## wolframite indium tantalate (P2/c), (010) surface, 5.8 Å thick film
GGA-PBEsol results
conduction band minimum below the vacuum level: 4.34 eV

## Tb-La-Co compound TbLaCo₄ (F4̄3m), Y_Tb defect, 1 out of 4
GGA-PBEsol results
a: 7.060 angstrom
⟨d⟩ from the doped site to its 16 NNs: 2.967 angstrom
volumetric strain based on volume per atom: 0.526 %

## In4SbAs3 (P-43m)
PET-OMat-S (machine-learned potential) results
transverse wave speed c_T in a polycrystalline solid: 2.078 km/s
θ_D^el: 218.6 K

## CdSbS₂Cl (Pnma), (001) surface, 19.2 Å thick film
HSE results
ionization potential (IP): 5.95 eV